Computed values

## SrMg2SnGe [I4mm]
DFT (r2SCAN) results
lattice parameter a: 4.635 Å
c: 35.79 Å
ρ: 4.244 g cm⁻³
mean nearest-neighbor separation: 2.925 Å

## VBa₂O₃ [C2/m, No. 12], in the unit cell of Sr₂VO₃
DFT (PBEsol) results
total magnetic moment per atom: 0.00 μ_B/atom

## Co₄MoNb₅ [P4/mmm, No. 123], in the unit cell of Nb₅MoRu₄
DFT (r2SCAN) results
spin polarization near the Fermi level: 36.52 %
maximum local spin moment: 1.760 μ_B

## Hf₂Ti₂O₇ [C2/m, No. 12]
DFT (LDA) results
theoretical band-gap energy: 0.00 eV

## Co₇Mn [P4/mmm, No. 123]
hybrid DFT (HSE06) results
theoretical band-gap energy: 0.00 eV

## CuPt₄Ni₃ [P4/mmm, No. 123], ε_[001] = +3%, uniaxial
hybrid DFT (HSE06) results
theoretical band-gap energy: 0.00 eV

## ordered GaTe₀.₅Se₀.₅ [P6₃mc, No. 186], under biaxial strain of +0.8% in the (0001) plane
r²SCAN+D3(BJ) results
lowest optical phonon frequency at Γ (imaginary shown as negative): 21.05 cm^-1

## Al₂HgO₄ [P4̄2m, No. 111]
DFT (PBEsol) results
remark: doubtful
c: 5.203 Å